compound & space group & system & method & remark & result \\
\hline
BaP2Sn2(0001) surface & R-3m, #166 & - & the study of adsorption in HSE06+D4 (starting from r²SCAN+rVV10's structures) & at this coverage & H* adsorption energy ΔE_ads (hybrid DFT, HSE06+D4) 0.93 eV \\
Ga3Hf2Ni(11-2) surface & Cm, #8 & - & the study of adsorption in HSE06+D4 (starting from r²SCAN's structures) & - & H* adsorption energy ΔE_ads (hybrid DFT, HSE06+D4) -0.98 eV \\
Au3Ga2Rb2(100) surface & P21/c, #14 & - & the study of adsorption in HSE06+D4 (starting from r²SCAN's structures) & - & H* adsorption energy ΔE_ads (hybrid DFT, HSE06+D4) -0.33 eV; adsorption energy E_ads of CO calculated using HSE06 with the D4 dispersion correction -0.40 eV; HSE06-D4 adsorption energy of H relative to that of CO 0.07 eV \\
Cu2S3SeSiZn(010) surface & Cm, #8 & - & the study of adsorption in HSE06+D4 (starting from r²SCAN's structures) & at this coverage & H* adsorption energy ΔE_ads (hybrid DFT, HSE06+D4) 0.69 eV \\
orthorhombic CMo2(111) surface & - & - & the study of adsorption in HSE06+D4 (starting from r²SCAN's structures) & - & H* adsorption energy ΔE_ads (hybrid DFT, HSE06+D4) -1.15 eV; Cl* adsorption energy ΔE_ads (hybrid DFT, HSE06+D4) -2.66 eV; E_ads(H) − E_ads(Cl) (HSE06+D4) 1.51 eV \\
Hf4N3 & R3m & (10-17) surface & the study of adsorption in HSE06+D4 (starting from r²SCAN's structures) & on one of two sides that nearly tie & H* adsorption energy ΔE_ads (hybrid DFT, HSE06+D4) -1.26 eV \\
LaO4Y(010) surface & Cm, #8 & - & the study of adsorption in HSE06+D4 (starting from r²SCAN's structures) & - & H* adsorption energy ΔE_ads (hybrid DFT, HSE06+D4) -1.12 eV \\
PrAsO4 & I41/a & (001) surface & the study of adsorption in HSE06+D4 (starting from r²SCAN's structures) & - & H* adsorption energy ΔE_ads (hybrid DFT, HSE06+D4) 0.888 eV \\